Calculated properties

| compound | symmetry | case | functional | remark | result |
|---|---|---|---|---|---|
| lead zirconate titanate 50/50 | P4/mbm | - | SevenNet-0+D3(BJ) (machine-learned potential) | - | highest zone-center phonon frequency of the computed cell 781.5 cm-1; relative energy E_rel (reference: I4/m ordering) 6.542 meV atom⁻¹ |
| intermetallic Pt₃Pd₅ | Cmm2 | - | MACE-MPA-0 (machine-learned potential) | - | minimum optical phonon frequency ω_min at the Γ point (imaginary modes negative) 81.89 cm-1 |
| InGa₃TeSe₃ | P3m1 | -0.8% (0001) biaxial strain | PET-OMAD-S+D3(BJ) (machine-learned potential) | - | elastic strain energy 1.026 meV atom⁻¹; mean biaxial stress (tension positive) -0.814 GPa |
| HfWTi2Si4 | Pm | +1% biaxial strain in the (010) plane | r²SCAN | - | maximum first-shell W–neighbour separation r_max 2.718 Å; strain perpendicular to the (010) plane -0.965 % |
| intermetallic YAg₄In | F-43m | -1% (001) biaxial strain | LDA | doubtful | density of states within about 0.2 eV of the Fermi energy 0.080 states/eV per atom |
| In6AsSb5 | Cm | - | GGA-PBEsol | - | E_f -0.1 eV/atom |
| Mg3Cu3As4 | P-43m | - | AM05 | - | computed bandgap 0.0 eV |
| FeSi-type ruthenium monosilicide | - | - | PET-OMat-S (machine-learned potential) | - | Hill-averaged shear modulus GH 86.82 GPa; VRH-averaged elastic modulus E 226.3 GPa; C11 260.4 GPa; C12 157.6 GPa; C44 123.3 GPa; ν (Hill average) 0.303 |
| cobalt nickel tin sulfide Co₂NiSn₂S₂ | C2/m | (001) biaxial strain, ε∥ = -2.25%, ε⊥ = 0 | GGA-PBE | - | magnetic moment per atom 0.1 μB per atom |
| intermetallic FeCoPt | C2/m | +2% (100) biaxial strain | GGA-PBEsol | - | magnetic moment per atom 1.6 μB per atom |
| CdZn2O3 | Cm | - | vdW-DF-C09 | - | E_f -1.5 eV/atom |
| indium gallium aluminum nitride In₂GaAl₃N₆ | Cm | - | PET-MAD-S 1.6+D3(BJ) (machine-learned potential) | - | average volume per atom 12 Å³ per atom |